DFT results

SrCaO2 (I41/amd) | DFT-r2SCAN | electron band mass: 0.54 m_0
HfTa2W3 (Amm2) | DFT-r2SCAN | λep: 0.616 | electron mean free path at 300 K: 5.699 nm
Au3AgZn4 (R-3m, no. 166), external pressure of 20 GPa | DFT-r2SCAN | a-axis lattice constant: 4.281 Å | c: 21.00 Å | mass density: 14.35 g/cc | ⟨dNN⟩: 2.604 Å | smallest first-neighbour distance of zinc: 2.591 Å | longest center-to-vertex distance in the Zn coordination polyhedron: 3.028 Å
Ag2AuIn (F-43m) | DFT-HSE06 (remark: doubtful) | avg. Fermi velocity vF: 15.30 10⁵ m/s